Simulation summary

compound & symmetry & system & method & computed max. energy gap near EF [eV] & computed HOMO-LUMO energy gap ΔEHL [eV] \\
\hline
CsPdO6I & P312 & neutral krypton at an interstitial site, 27 atoms per supercell & HSE06 & 3.308 & 3.308 \\
BaSrSnO4 & Cmcm & substitutional lanthanum impurity at the strontium site, 1 in every 6 substituted & HSE06 & 3.959 & 0.000 \\
InAl2NP2 & Imm2 & Cd substituting for In, 1 in 5 & HSE06 & 1.545 & 0.000 \\
AgIn4AlSe8 & P-42m & - & HISS & 1.702 & 1.702 \\